{"compound": "ZnIn2SnAs4", "space_group": "I-42m", "system": "Ge incorporated on the As sublattice, 1 out of 16", "method": "MACE-MPA-0 (machine-learned potential)", "substitutional energy [eV]": 0.73}
{"compound": "HPbSeBr", "space_group": "C2/m", "system": "Te incorporated on the Br sublattice, 1 out of 6", "method": "GAM", "remark": "doubtful: it includes the strain energy of another functional's geometry", "substitutional energy [eV]": 2.25}
{"compound": "Sc4Os7Ge6", "space_group": "Im-3m", "system": "Ta substituting for Sc, 1 in 8", "method": "r2SCAN meta-GGA", "substitutional energy [eV]": 0.90}
{"compound": "Ga7Te10", "space_group": "R32", "system": "C substituting for Ga (site 1 of 3), 1 in 14", "method": "DFT-LDA", "remark": "doubtful: it includes the strain energy of another functional's geometry", "substitutional energy [eV]": 4.77}
{"compound": "W2Si", "space_group": "Fddd", "system": "Al incorporated on the Si sublattice, 1 out of 12", "method": "r2SCAN meta-GGA", "substitutional energy [eV]": 0.79}
{"compound": "Mn2CoIn", "space_group": "F-43m", "system": "Ni incorporated on the Co sublattice, 1 out of 8", "method": "MACE-MPA-0 (machine-learned potential)", "substitutional energy [eV]": -0.22}
{"compound": "Ta2Mo3", "space_group": "I4/mmm", "system": "vanadium incorporated on the Mo sublattice (14-fold site), 1 out of 15", "method": "optB86b-vdW", "remark": "doubtful: it includes the strain energy of another functional's geometry", "substitutional energy [eV]": 0.21}
{"compound": "Au5Cu4Al", "space_group": "P4/mmm", "system": "Hg incorporated on the Au sublattice (next to 2 Au and 8 Cu), 1 out of 20", "method": "r2SCAN meta-GGA", "substitutional energy [eV]": 0.43}
{"compound": "Ru2B3", "space_group": "P6_3/mmc", "system": "Nb incorporated on the Ru sublattice, 1 out of 16", "method": "DFT-LDA", "remark": "doubtful: it includes the strain energy of another functional's geometry", "substitutional energy [eV]": 0.41}
{"compound": "InGaN2", "space_group": "Pm", "system": "Zn incorporated on the Ga sublattice (site 2 of 3), 1 out of 6", "method": "SevenNet-0 (machine-learned potential)", "substitutional energy [eV]": 1.71}
{"compound": "CsRbAg2ZrTe4", "space_group": "P2", "system": "P incorporated on the Te sublattice (site 1 of 2), 1 out of 16", "method": "r2SCAN+rVV10", "remark": "doubtful: it includes the strain energy of another functional's geometry", "substitutional energy [eV]": 1.73}
{"compound": "Cs5Hg19", "space_group": "I4/m", "system": "Al substituting for Hg (4-fold site), 1 in 19", "method": "GGA-PBEsol", "substitutional energy [eV]": 0.81}
{"compound": "CaPt2AuO6", "space_group": "C2/m", "system": "B incorporated on the O sublattice (3-fold site), 1 out of 18", "method": "SevenNet-0 (machine-learned potential)", "substitutional energy [eV]": 2.65}
{"compound": "zircon (ZrSiO4)", "system": "Ni incorporated on the Zr sublattice, 1 out of 6", "method": "BEEF-vdW", "substitutional energy [eV]": 12.40}
{"compound": "CsCl-type RuSi", "space_group": "Pm-3m", "system": "Pb substituting for Si, 1 in 16", "method": "r2SCAN meta-GGA", "substitutional energy [eV]": 4.03}
{"compound": "Bi3AsSe3", "space_group": "P21/m", "system": "Te substituting for Se (site 1 of 3), 1 in 12", "method": "GGA-PBEsol", "remark": "doubtful: the cells may differ in a second way, such as a distortion that only some of them made, so their differences needn't come from the stated change", "substitutional energy [eV]": 0.20}
{"compound": "Pb7S2Te5", "space_group": "P-1", "system": "Ge incorporated on the Pb sublattice (next to 3 S and 3 Te), 1 out of 14", "method": "HSE06 hybrid DFT", "remark": "doubtful: the cells may differ in a second way, such as a distortion that only some of them made, so their differences needn't come from the stated change", "substitutional energy [eV]": 0.97}
{"compound": "SnSb2Te4", "space_group": "R-3m", "system": "Ti incorporated on the Sb sublattice, 1 out of 8", "method": "rVV10", "substitutional energy [eV]": -0.80}
{"compound": "Sr3Ga3Ge2TaO14", "space_group": "P321", "system": "Si incorporated on the Ga sublattice, 1 out of 6", "method": "rMS-RPBEl", "remark": "doubtful: it includes the strain energy of another functional's geometry", "substitutional energy [eV]": -0.60}
{"compound": "NaBi2TaO6", "space_group": "R3", "system": "Zr substituting for Ta, 1 in 4", "method": "r2SCAN+D3(BJ)", "remark": "doubtful: it includes the strain energy of another functional's geometry", "substitutional energy [eV]": 0.67}
{"compound": "Ga6AlP3As4", "space_group": "Cm", "system": "Pb incorporated on the Ga sublattice (site 3 of 6), 1 out of 18", "method": "r2SCAN meta-GGA", "substitutional energy [eV]": 2.16}
{"compound": "La3Pd4Zn4", "space_group": "C2/m", "system": "Ge incorporated on the Zn sublattice, 1 out of 12", "method": "r2SCAN+D3(BJ)-ATM", "substitutional energy [eV]": -0.49}
{"compound": "Sn4BiTe5", "space_group": "I4/m", "system": "Se incorporated on the Te sublattice (next to 1 Bi and 5 Sn), 1 out of 15", "method": "GGA-PBEsol", "substitutional energy [eV]": -0.22}
{"compound": "Sn2Te3", "space_group": "R-3m", "system": "Br incorporated on the Te sublattice (3-fold site), 1 out of 21", "method": "rVV10", "substitutional energy [eV]": -1.11}
{"compound": "Rh4CuAl3", "space_group": "Pmmm", "system": "Pt incorporated on the Rh sublattice (next to 8 Al and 6 Rh), 1 out of 16", "method": "GGA-PBEsol", "substitutional energy [eV]": -0.04}
{"compound": "CuHg2GaTe4", "space_group": "I-42m", "system": "Ag incorporated on the Cu sublattice, 1 out of 4", "method": "GGA-PBEsol", "substitutional energy [eV]": 0.01}
{"compound": "Pb3SSe2", "space_group": "P-1", "system": "As incorporated on the Se sublattice (site 1 of 2), 1 out of 8", "method": "GGA-PBEsol", "remark": "doubtful", "substitutional energy [eV]": 1.42}
{"compound": "IrAg2Zn8", "space_group": "Immm", "system": "Pt incorporated on the Ag sublattice, 1 out of 8", "method": "r2SCAN meta-GGA", "substitutional energy [eV]": -1.68}
{"compound": "FeAl6", "space_group": "Cmcm", "system": "Ni substituting for Fe, 1 in 4", "method": "DFT-LDA", "remark": "doubtful: it includes the strain energy of another functional's geometry", "substitutional energy [eV]": 0.58}
{"compound": "AgIn3P2Te2", "space_group": "P-4m2", "system": "Sb incorporated on the In sublattice (next to 2 P and 2 Te), 1 out of 12", "method": "HSE06 hybrid DFT", "remark": "doubtful: it includes the strain energy of another functional's geometry", "substitutional energy [eV]": 2.11}
{"compound": "beta-SeO2", "system": "Ag incorporated on the Se sublattice (site 2 of 2), 1 out of 8", "method": "GGA-PBEsol", "remark": "doubtful: it includes the strain energy of another functional's geometry", "substitutional energy [eV]": 2.56}
{"compound": "In3GaAs4", "space_group": "Amm2", "system": "Cd incorporated on the In sublattice (site 2 of 4), 1 out of 12", "method": "r2SCAN meta-GGA", "substitutional energy [eV]": 0.92}